Computed values

Task: estimate the HSE06 result for MgCd2Te3 (#36) (at the lattice parameters of MgHg2Te3).
Answer: calculated band gap 2.1 eV

Task: estimate the SCAN+rVV10 result for Nb3Ru (#225).
Answer: calculated band gap 0.0 eV